Calculated properties

VMnCoCu [Pmmm] / PBEsol+DMFT / maximum long-time d-shell magnetic moment in the paramagnetic phase: 1.433 μB / largest unscreened (instantaneous) d-shell local moment: 2.406 μB / quasiparticle mass enhancement 1/Z: 2.465